1. decomposition of surface-bound OC(O)CFO to surface-bound CFC(O)O and oxygen adatom on Ir(100): RPBE//rev-vdW-DF2 E_a from the adsorbed reactant 1.25 eV
2. the reaction PtF4* → PtF3* + F* on Si-terminated PtSi(011) (axes b < a < c) precovered with 12.7 Pt per nm², 1.58 nm² cell: optB88-vdW//rev-vdW-DF2 (remark: the same calculation in rev-vdW-DF2 missed its lab check on clean surfaces' barriers; the surface itself rearranges; the layer rearranges into a lower form than its reference; an adsorbed state may be short-lived; the layer has a lower arrangement that the search missed; counts from the reactant's rearranged layer; the top may be too high, as its layer is in a higher form than the reactant's; the layer is metastable; the top lies below the separated reactants or products) E_a from the adsorbed reactant -0.15 eV
3. CH₃Cl* dissociation to CH₃* + Cl* on the HfN(100) surface exposing both Hf and N: RPBE//rev-vdW-DF2 E_a from the adsorbed reactant 0.11 eV, E_TS − E(gas-phase reactant) 0.12 eV
4. the reaction SiH3Cl* → SiH2Cl* + H* on Ni/Si-terminated NiSi(111) precovered with 7.8 Ni per nm², 1.16 nm² cell: RPBE//rev-vdW-DF2 (remark: an adsorbed state may be short-lived; it may split as it lands; the saddle is mainly another motion than the bond's breaking) E_a from the adsorbed reactant 0.00 eV
5. reaction Ni(CH3CH(CH2)CH3)Cl* → NiCl* + CH3CH(CH2)CH3* on Al-terminated NiAl(100): rev-vdW-DF2 (remark: this method missed its lab check; the saddle has no imaginary mode on a rigid slab) E_a from the adsorbed reactant 0.45 eV
6. SiBr₃Cl(ads) → SiBr₂Cl(ads) + Br(ads) on tetragonal MoSi₂(110) (Mo/Si termination): RPBE//rev-vdW-DF2 (remark: the barrier may be too low, as DFT didn't follow the whole path) E_a from the adsorbed reactant 0.21 eV, E_TS − E(gas-phase reactant) -0.72 eV
7. the reaction PtO(CH2CHCH2)* → PtO* + CH2CHCH2* on Pt(111): RPBE//rev-vdW-DF2 (remark: DFT didn't follow the whole path) E_a from the adsorbed reactant 0.65 eV
8. reaction Ru(acac)2(CO)* → Ru(acac)(CO)* + acac* on Al/Ru-terminated RuAl(110), acac: acetylacetonate: r2SCAN+rVV10//rev-vdW-DF2 (remark: the same calculation in rev-vdW-DF2 missed its lab check; the slab's lower magnetic state isn't used) E_a from the adsorbed reactant 0.36 eV
9. reaction Rh(cod)(Cp)* → Rh(cyclo[CCH2CH2CHCHCH2CH2CH])(Cp)* + H* on Rh(211) precovered with 11.2 H per nm², 1.78 nm² cell, cod: 1,5-cyclooctadiene: r2SCAN+rVV10//rev-vdW-DF2 (remark: the same calculation in rev-vdW-DF2 missed its lab check on clean surfaces' barriers; an adsorbate's ring lies on the surface, and has nearly left its metal; the barrier may be too high, as the path starts above the reactants' lowest state; the slab's lower magnetic state isn't used) E_a from the adsorbed reactant 0.97 eV
10. H loss from Si₃H₈* to give SiH₃SiH₂SiH₂* and H* on the Si-terminated (111) facet of CoSi₂ already carrying 9.0 Cl adatoms per nm², surface cell area 1.12 nm²: rev-vdW-DF2 (remark: this method missed its lab check on clean surfaces' barriers; the surface itself rearranges; the layer rearranges into a higher form than its reference, and a lower one may exist; may include a further rebuilding of the surface; a lower path may have been missed) E_a from the adsorbed reactant 1.98 eV, activation energy of the reverse reaction from the separately adsorbed products 1.54 eV, E_TS − E(gas-phase reactant) 1.61 eV
11. formation of Ta(CH₃)Cl₂* and an adsorbed nitrogen atom from Ta(CH₃)NCl₂* on nitrogen-terminated ε-TaN(10-11): RPBE//rev-vdW-DF2 (remark: the saddle has no imaginary mode on a rigid slab) E_a from the adsorbed reactant 1.22 eV
12. the reaction SiHI2* → SiHI* + I* on Ru/Si-terminated CsCl-type RuSi(110) precovered with 14.4 Si per nm², 0.97 nm² cell: r2SCAN+rVV10//rev-vdW-DF2 (remark: the same calculation in rev-vdW-DF2 missed its lab check on clean surfaces' barriers) E_a from the adsorbed reactant 0.28 eV, TS energy shift, covered minus clean surface, gas-referenced 1.32 eV
13. elementary step Mo(HBr)(NH)Br₃* → Mo(NH)Br₃* + HBr* on the Mo/N termination of β-Mo₂N(001): rev-vdW-DF2 (remark: this method missed its lab check) E_a from the adsorbed reactant 0.84 eV
14. elementary step CH₃CH₂I(ad) → CH₂CH₂I(ad) + H(ad) on acac-modified Ru(0001) (ligand density 2.5 nm⁻²), 1.59 nm² cell, acac: acetylacetonate: optB88-vdW//rev-vdW-DF2 (remark: the same calculation in rev-vdW-DF2 missed its lab check on clean surfaces' barriers; the barrier may be too high, as the path starts above the reactants' lowest state) E_a from the adsorbed reactant 1.96 eV, E_TS − E(gas-phase reactant) 0.45 eV
15. reaction NiCp(NO)* → Ni(cyclo[CCHCHCHCH])(NO)* + H* on Ni-terminated δ-Ni2Si(100) (axes b < a < c) precovered with 13.4 Si per nm², surface cell area 1.05 nm²: RPBE//rev-vdW-DF2 (remark: an adsorbed state may be short-lived; the surface itself rearranges) E_a from the adsorbed reactant 1.88 eV
16. the reaction SiBr2CH3* → SiBrCH3* + Br* on Si-terminated ZrSi2(021) (axes c < a < b): RPBE//rev-vdW-DF2 (remark: the saddle has no imaginary mode on a rigid slab; further bonds break past the saddle) E_a from the adsorbed reactant 0.40 eV